Calculated properties

threefold-coordinated oxygen vacancy adjacent to Sn in HfO<sub>2</sub> at Δμ(O) = −2 eV
functional: r²SCAN (Freysoldt)
relaxation energy of the first added electron: 1.53 eV
vertical trap depth of the first electron: 3.59 eV
E<sub>binding</sub>: 0.379 eV